{"formula": "ordered Sn₁.₅Ge₀.₅C", "sg": "I4̄m2, no. 119", "case": "uniaxial strain ε = -1% along [110]", "xc": "PBE+D3(BJ)", "strain energy Es [meV atom⁻¹]": 0.634, "uniaxial stress σ (positive in tension) [GPa]": -0.949}
{"formula": "HfVSe₄", "sg": "Pc, no. 7", "case": "+0.75% equibiaxial strain in (001)", "xc": "SevenNet-l3i5 (machine-learned potential)", "strain energy Es [meV atom⁻¹]": 0.701, "average in-plane stress (σxx + σyy)/2 (tensile > 0) [GPa]": 0.675}
{"formula": "NaNbN₂", "sg": "R3̄m, no. 166", "case": "uniaxial strain ε = +1% along [11̄00]", "xc": "MACE-MPA-0 (machine-learned potential)", "strain energy Es [meV atom⁻¹]": 1.119, "uniaxial stress σ (positive in tension) [GPa]": 2.898}
{"formula": "ordered In₀.₆Al₀.₄P", "sg": "R3m, no. 160", "case": "-1.2% equibiaxial strain in (0001)", "xc": "GFN1-xTB (tight binding)", "strain energy Es [meV atom⁻¹]": 2.919, "average in-plane stress (σxx + σyy)/2 (tensile > 0) [GPa]": -1.595}
{"formula": "Ti₈CN₇", "sg": "Cmmm, no. 65", "case": "ε_biax = +3% in the (001) plane, all other strains zero", "xc": "PET-OMat-S (machine-learned potential)", "strain energy Es [meV atom⁻¹]": 32.38, "average in-plane stress (σxx + σyy)/2 (tensile > 0) [GPa]": 16.32}
{"formula": "wurtzite indium phosphide", "case": "-2% equibiaxial strain in (0001)", "xc": "PET-OMAD-S+D3(BJ) (machine-learned potential)", "strain energy Es [meV atom⁻¹]": 8.835, "average in-plane stress (σxx + σyy)/2 (tensile > 0) [GPa]": -2.918}
{"formula": "HfNbTi₂O₈", "sg": "Cmm2, no. 35", "case": "+1.5% [100]/[001] shear strain", "xc": "SevenNet-0 (machine-learned potential)", "strain energy Es [meV atom⁻¹]": 0.707, "τ [GPa]": 1.300}
{"formula": "CaC2-type barium peroxide", "case": "+0.8% equibiaxial strain in (100)", "xc": "PBE", "strain energy Es [meV atom⁻¹]": 0.849, "average in-plane stress (σxx + σyy)/2 (tensile > 0) [GPa]": 0.954}
{"formula": "InGaAl₂O₆", "sg": "Cm, no. 8", "case": "ε_biax = +1% in the (001) plane, all other strains zero", "xc": "PET-MAD-S 1.6 (machine-learned potential)", "strain energy Es [meV atom⁻¹]": 1.736, "average in-plane stress (σxx + σyy)/2 (tensile > 0) [GPa]": 2.648}
{"formula": "CdI2-type hafnium disulfide", "case": "-0.8% equibiaxial strain in (0001)", "xc": "PET-OMat-S+D3(BJ) (machine-learned potential)", "strain energy Es [meV atom⁻¹]": 1.484, "average in-plane stress (σxx + σyy)/2 (tensile > 0) [GPa]": -1.438}
{"formula": "ordered Ge₀.₅Si₀.₅O₂", "sg": "C2, no. 5", "case": "uniaxial strain ε = +3% along [001]", "xc": "CHGNet 0.3.0 (machine-learned potential)", "strain energy Es [meV atom⁻¹]": 0.159, "uniaxial stress σ (positive in tension) [GPa]": 0.237}
{"formula": "BST50", "sg": "P4/mmm, no. 123", "case": "+1.5% axial strain along [001] at fixed cross-section", "xc": "rigid-ion Morse (force field)", "strain energy Es [meV atom⁻¹]": 1.957, "uniaxial stress σ (positive in tension) [GPa]": 3.286}
{"formula": "TaV2MoSe6", "sg": "R3", "case": "+2.25% biaxial strain in the (0001) plane", "xc": "SevenNet-0 (machine-learned potential)", "strain energy Es [meV atom⁻¹]": 4.083, "average in-plane stress (σxx + σyy)/2 (tensile > 0) [GPa]": 1.412}
{"formula": "TiRuIrAl", "sg": "P4mm", "case": "-1.5% uniaxial strain along [001]", "xc": "r2SCAN", "strain energy Es [meV atom⁻¹]": 3.981, "uniaxial stress σ (positive in tension) [GPa]": -6.066}
{"formula": "TaTi₂C₂Si", "sg": "P3m1, no. 156", "case": "+4.5% [11̄00]/[112̄0] shear strain", "xc": "PBEsol", "strain energy Es [meV atom⁻¹]": 9.200, "τ [GPa]": 5.587}
{"formula": "Ta₂MoCN₂", "sg": "Amm2, no. 38", "case": "+1.2% [001]/[100] shear strain", "xc": "PET-OMAD-S (machine-learned potential)", "strain energy Es [meV atom⁻¹]": 0.889, "τ [GPa]": 2.093}
{"formula": "SnGe₂SeTe₂", "sg": "Imm2, no. 44", "case": "ε_biax = +3.6% in the (001) plane, all other strains zero", "xc": "PBE", "remark": "doubtful", "strain energy Es [meV atom⁻¹]": 21.09}
{"formula": "carbon", "sg": "Fmmm, no. 69", "case": "uniaxial strain ε = +1% along [100]", "xc": "rev-vdW-DF2", "strain energy Es [meV atom⁻¹]": 2.699, "uniaxial stress σ (positive in tension) [GPa]": 9.991}
{"formula": "Ce₂ZrO₆", "sg": "P3̄m1, no. 164", "case": "ε_biax = +1.6% in the (0001) plane, all other strains zero", "xc": "PBE", "strain energy Es [meV atom⁻¹]": 7.392, "average in-plane stress (σxx + σyy)/2 (tensile > 0) [GPa]": 6.098}
{"formula": "Na₂Zn₂SiSe", "sg": "P4mm, no. 99", "case": "-3% equibiaxial strain in (001)", "xc": "PET-OMAD-S (machine-learned potential)", "strain energy Es [meV atom⁻¹]": 9.680, "average in-plane stress (σxx + σyy)/2 (tensile > 0) [GPa]": -2.785}
{"formula": "TiBiAl₂O₆", "sg": "R3, no. 146", "case": "+4.5% [112̄0]/[11̄00] shear strain", "xc": "MACE-MPA-0 (machine-learned potential)", "strain energy Es [meV atom⁻¹]": 5.070, "τ [GPa]": 3.372}
{"formula": "RbKMnF₄", "sg": "I4mm, no. 107", "case": "-1.5% equibiaxial strain in (100)", "xc": "SevenNet-0+D3(BJ) (machine-learned potential)", "strain energy Es [meV atom⁻¹]": 2.119, "average in-plane stress (σxx + σyy)/2 (tensile > 0) [GPa]": -1.334}
{"formula": "WMo₃Se₄Te₄", "sg": "Pm, no. 6", "case": "+1.5% equibiaxial strain in (001)", "xc": "rev-vdW-DF2", "strain energy Es [meV atom⁻¹]": 5.372, "average in-plane stress (σxx + σyy)/2 (tensile > 0) [GPa]": 2.524}
{"formula": "Pb3Se2Te", "sg": "Immm", "case": "-2.4% uniaxial strain along [010], other dimensions held", "xc": "PET-OMat-S (machine-learned potential)", "strain energy Es [meV atom⁻¹]": 6.290, "uniaxial stress σ (positive in tension) [GPa]": -2.786}
{"formula": "zinc-blende InSb", "sg": "F-43m", "case": "+1% uniaxial strain along [111]", "xc": "PBE+D3", "strain energy Es [meV atom⁻¹]": 0.703, "uniaxial stress σ (positive in tension) [GPa]": 0.648}
{"formula": "Ga2BAs3", "sg": "Imm2", "case": "-3% biaxial strain in the (010) plane, other dimensions held", "xc": "MACE-MPA-0 (machine-learned potential)", "strain energy Es [meV atom⁻¹]": 20.03, "average in-plane stress (σxx + σyy)/2 (tensile > 0) [GPa]": -5.647}
{"formula": "SnGe₂SiO₈", "sg": "C2/m, no. 12", "case": "-1.5% equibiaxial strain in (001)", "xc": "MACE-MPA-0 (machine-learned potential)", "strain energy Es [meV atom⁻¹]": 5.467, "average in-plane stress (σxx + σyy)/2 (tensile > 0) [GPa]": -5.950}
{"formula": "BaSrZr₂O₆", "sg": "P4/mmm, no. 123", "case": "+1.2% equibiaxial strain in (001)", "xc": "rigid-ion Morse (force field)", "strain energy Es [meV atom⁻¹]": 5.417, "average in-plane stress (σxx + σyy)/2 (tensile > 0) [GPa]": 4.800}
{"formula": "Zn₂AsBr", "sg": "R3m, no. 160", "case": "+2.25% [0001]/[11̄00] shear strain", "xc": "LDA", "strain energy Es [meV atom⁻¹]": 0.329, "τ [GPa]": 0.194}
{"formula": "Na4SnO4", "sg": "P-1", "case": "-4.5% uniaxial strain along [001], other dimensions held", "xc": "PET-MAD-S 1.6 (machine-learned potential)", "strain energy Es [meV atom⁻¹]": 7.726, "uniaxial stress σ (positive in tension) [GPa]": -3.813}
{"formula": "cubic cesium lead bromide", "case": "+1.8% [110]/[001] shear strain", "xc": "PBE+D3", "strain energy Es [meV atom⁻¹]": 0.285, "τ [GPa]": 0.121}
{"formula": "ordered Sn₀.₇₅Si₀.₂₅", "sg": "P3m1, no. 156", "case": "-1% equibiaxial strain in (0001)", "xc": "SevenNet-0 (machine-learned potential)", "strain energy Es [meV atom⁻¹]": 1.213, "average in-plane stress (σxx + σyy)/2 (tensile > 0) [GPa]": -0.613}